compound	space group	system	functional	remark	result
the reaction Ru(EtCp)* + O* → Ru(cyclo[C(CH2CH2)CHCHCHCH])* + OH* on Ru(10-11)	-	-	RPBE//rev-vdW-DF2	-	activation energy relative to the separately adsorbed reactants 1.78 eV
gaseous GeCl3(NSi2H6)⁻	-	doublet, anion of: trichloro(disilylamino)germane	ωB97X-D3(BJ)	-	charge on the Ge atom from Hirshfeld population analysis (HPA) 0.30 e; least positive Hirshfeld partial charge among the chlorine atoms -0.29 e; highest Hirshfeld charge on any Cl atom -0.25 e; Hirshfeld charge on the disilylamido ligand -0.45 e; Hirshfeld ρs(Ge) 0.45; min. Hirshfeld spin on one Cl atom 0.08
rutile GeO2	P42/mnm	In on Ge's site	DD-RSH-CAM	this method missed its lab check on levels	zero-phonon transition energy for electron capture by the q = 0 defect 3.83 eV; reorganisation energy λ for electron capture by a centre of charge 0 1.50 eV; average phonon energy for electron capture in charge state 0 60 meV; Huang–Rhys factor (lower bound) for electron capture in the 0 charge state 24.9; classical activation energy for non-radiative electron capture by a centre of charge 0 0.90 eV; free-to-bound emission peak (radiative electron capture, initial q = 0) 2.33 eV
the bcc W(110) / C40 NbSi2(0001) junction	-	listed from the bottom up, matched at 11:4 surface cells, strained by up to 2.1%, each crystal's close-packed rows turned from the last one's by 11°	DFT-r2SCAN	this method missed its lab check; an idealized interface	Wa for NbSi2 over W 4.47 J m-2
amorphous In-Ga oxide (In:Ga = 1:5)	-	O atom (bonded to 3 Ga; 2.87 Å from the defect) at an O vacancy (charge 0; the missing O was bonded to 1 In and 3 Ga; nearest metals Ga at 1.3 Å, In at 2.2 Å, Ga at 2.4 Å, Ga at 3.0 Å and In at 3.5 Å)	DFT-r2SCAN	such values missed their lab check; a learned potential made the glass	NQCC C_Q for ¹⁷O 5.80 MHz; ηQ 0.51
H-terminated Si(111) with one H per top-layer Si atom	-	etch step (*Si)SiI3 + I(g) → *Si• + SiI4(g) (I• breaking the last Si-Si back bond), 1.15 nm² cell	HSE06-D3(BJ)//r2SCAN+rVV10	not checked against measurements; its electronic state is in doubt	desorption energy (E_des) of the gas-phase product 0.79 eV
dipolar dissociation (DD) channel e⁻ + Zr(CF3)Cl3 → [CF3]⁻ + [ZrCl3]⁺ + e⁻ (gas phase)	-	-	ωB97M-V//ωB97X-D3(BJ)	not checked against measurements	thermochemical reaction threshold ΔE(0 K) 8.88 eV
C15 ScAl2	Fd-3m	-	rev-vdW-DF2	-	enthalpy of formation at 298 K (harmonic approximation) -0.495 eV atom⁻¹